First-principles data

At the PET-OMat-S (machine-learned potential) level, Ta$_3$GeSi$_5$ [Cm] shows a G$_{Hill}$ of 112.4 GPa, a modulus of elasticity (Hill average) of 275.8 GPa, a ν (Hill average) of 0.227, an isotropic aggregate V$_P$ of 5.857 km s⁻¹, a transverse elastic wave velocity in the polycrystal of 3.482 km s⁻¹ and a Debye temperature Θ$_D$ from the average sound velocity of 465.0 K.